compound  system  functional  remark  E(ε) − E(0) [meV per atom]  uniaxial stress (+ tensile, − compressive) [GPa]
rhombohedral perovskite KNbO3  +4.5% uniaxial deformation along [11-20], cell otherwise fixed  DFT-LDA  doubtful  17.80  10.16